Crystal & System & Method & Remark & Result \\
\hline
distorted, bare (100) slab of cubic TaN & surface Ta atom (bonded to 5 N, and to O of the adsorbate; 0.6 Å below the adsorbate-free surface's top heavy atom) beside intact adsorbed SiMe3(OMe), 0.65 nm⁻² coverage & RPBE ΔSCF on r2SCAN+rVV10 geometries & its lab check passed, but had no case like this; the thin slab distorts; the surface is metastable, as it has a lower form; the slab is probably too thin, so it may be 0.4 eV off; its calibration, in a metal, may not carry over; at best metastable, as a reacted form is lower & BE(Ta 4f7/2) relative to the Fermi edge with single-line experimental calibration 23.91 eV \\
clean (110) surface of tantalum & surface Ta atom (bonded to H and 10 Ta, and to Si of the adsorbate; 0.1 Å above the adsorbate-free surface's top heavy atom; Ta-Ta 2.85 to 3.37 Å, Ta-adsorbate Si 2.93 Å; one of 2 alike) beside reacted Si2H6 (split into H2Si2 (on Ta) and 4 × H (on Ta)), 0.81 nm⁻² coverage & r2SCAN ΔSCF on r2SCAN+rVV10 geometries & its lab check passed, but had no case like this; other products may be lower & BE(Ta 4f7/2) relative to the Fermi edge with single-line experimental calibration 22.16 eV; XPS chemical shift of Ta 4f7/2 from the substrate component 0.59 eV; Ta 4f7/2 initial-state shift vs. the substrate line 0.68 eV; screening component of the substrate-referenced tantalum 4f7/2 binding-energy shift -0.09 eV \\
bare (100)-oriented germanium surface with asymmetric dimers in a primitive (2×2) pattern & Ta atom (in C8H24N4Ta; bonded to 4 N, and to Ge of the surface) of reacted Ta(NMe2)5 (split into C8H24N4Ta (on Ge) and C2H6N (on Ge)), 0.78 nm⁻² coverage & PBEsol ΔSCF on r2SCAN+rVV10 geometries & its lab check passed, but had no case like this; its calibration, in a metal, may not carry over; other products may be lower; less sure, as electrons probably drifted into a level that the hole pulls down; less sure for a transition metal in a compound & E$_{B}$(Ta 4f7/2) (adsorbate-free surface E$_{vac}$ = 0, calibrated to one experimental line) 28.89 eV \\
α-cristobalite SiO2(101) with 4.9 F per nm² & Ta atom (bonded to 5 Cl, and to F of the surface) of intact adsorbed TaCl5, coverage 0.61 per nm² & HSE06 ΔSCF on r2SCAN+rVV10 geometries & its lab check passed, but had no case like this; its calibration, in a metal, may not carry over; less sure for a transition metal in a compound & E$_{B}$(Ta 4f7/2) (adsorbate-free surface E$_{vac}$ = 0, calibrated to one experimental line) 33.33 eV \\
a-Ta$_{2}$O$_{5}$ with OH coverage of 4.7 nm⁻² & surface Ta atom (bonded to 6 O; 3.8 Å below the adsorbate-free surface's top heavy atom) beside intact adsorbed pyridine, 0.79 nm⁻² coverage & PBEsol ΔSCF on r2SCAN+rVV10 geometries & its lab check passed, but had no case like this; one small patch, and a learned potential made the glass; the surface is metastable, as it has a lower form; its calibration, in a metal, may not carry over; less sure for a transition metal in a compound & E$_{B}$(Ta 4f7/2) (adsorbate-free surface E$_{vac}$ = 0, calibrated to one experimental line) 30.45 eV \\